Simulation summary

| compound | symmetry | system | functional | result |
|---|---|---|---|---|
| tetragonal Sr2LaRh4Sb3 | P-4m2, tetragonal | - | r2SCAN-L | N(E) within ~0.4 eV of EF 0.652 states/eV per atom |
| monoclinic Sn2Ge3Te5 | Cm, monoclinic | (010) face, film thickness 8.5 Å | r²SCAN | ionization energy 4.62 eV |
| tetragonal MgPd14Sb | P4/mmm, tetragonal | point defect Pt_{Pd} (site 1 of 5), site fraction 1/28 | OFR2 | N(E) within ~0.4 eV of EF 1.180 states/eV per atom |
| tetragonal Ca2LaCu | P4mm, tetragonal | neutral point defect Cu_{La}, cell size N_atoms = 32 | GGA-PBEsol | average outward breathing displacement of the defect's nearest neighbours -0.096 Å; maximum host-atom displacement 0.335 Å |